compound; symmetry; method; L*; CIELAB a* (+ red, − green); colour coordinate b*; CIELAB chroma C*
Y2PtZn3; Pmm2; r²SCAN; 86; -4; 16; 16
Ti3Rh2Ir; P4/mmm; r²SCAN; 77; 2; 0.00; 2
Zr4PN2; Cmcm; r²SCAN; 79; -3; 4; 5
Ti4AlCN2; P6_3/mmc; r²SCAN; 79; -5; 7; 9